C2H5 adsorbed on F-precovered Ru(0001) with 11.8 F atoms per nm², surface cell area 1.02 nm²
functional: rev-vdW-DF2
remark: the layer rearranges into a higher form than its reference, and a lower one may exist
minimum adsorbate–surface C–Ru distance: 2.20 Å
minimum adsorbate–surface H–Ru distance: 1.94 Å
length of the longest C-H bond within the adsorbed species: 1.15 Å
C–C bond length in the adsorbate: 1.53 Å